With HSE06 on r2SCAN+rVV10 geometries, we obtain for a Janus MoSSe homobilayer with atomic sequence S-Mo-Se-Se-Mo-S and stacking sequence AbA BcB from bottom to top (under +4% biaxial strain, stacking listed bottom to top, anions in uppercase) (remark: not checked against measurements) a K-point splitting of the top two valence bands of 54 meV and a difference in mean electrostatic potential at the atomic sites (upper layer minus lower) of -47.0 mV.

With rev-vdW-DF2 with spin-orbit coupling, we obtain for a Janus WSSe homobilayer with atomic sequence S-W-Se-Se-W-S and stacking sequence AbA BcB from bottom to top (under 2 GPa of vertical compressive stress, atomic planes lettered upward, capitals mark anions) (remark: not checked against measurements) a K-point splitting of the top two valence bands of 84 meV and a difference in mean electrostatic potential at the atomic sites (upper layer minus lower) of -57.7 mV.